We ran DFT-PBE on a neutral Al vacancy (next to 1 C and 3 N) in Al6C3N2 (R-3m) (33-atom cell, from the pure elements) and found that its formation energy is 5.37 eV.

When a neutral W monovacancy in WMoSe3Te (P3m1, trigonal) (24-atom cell, from the pure elements) is calculated with PBE+D3(BJ), the formation energy is 4.75 eV.

When a neutral Al monovacancy in Zr2Al (I4/mcm, tetragonal) (24-atom cell, Al-rich) is calculated with DFT-PBE, the formation energy is 2.22 eV.

We ran WC on a neutral Se-on-Te antisite (site 1 of 2) in Zn5SSe2Te2 (Cm, monoclinic) (30-atom cell, from the pure elements) (remark: doubtful: it includes the strain energy of another functional's geometry) and found that its formation energy is -0.91 eV.

We ran DFT-PBEsol on a neutral O vacancy (site 5 of 5) in LaAs3O9 (C2221) (26-atom cell, from the pure elements) and found that its formation energy is 1.14 eV.

We ran PBE+D3(BJ) on a neutral native N interstitial in wurtzite GaN (36-atom cell, N-rich) (remark: doubtful: it includes the strain energy of another functional's geometry) and found that its formation energy is 4.35 eV.

We ran DFT-r2SCAN on a neutral H interstitial in Au3Cu3Sn2 (Amm2) (32-atom cell, from the pure elements) (remark: doubtful: it includes the strain energy of another functional's geometry) and found that its formation energy is 1.09 eV.

When a neutral Se monovacancy (site 1 of 3) in Ta2Se5 (Pbam, orthorhombic) (28-atom cell, Se-rich) is calculated with PET-OMat-S (machine-learned potential), the formation energy is 2.35 eV.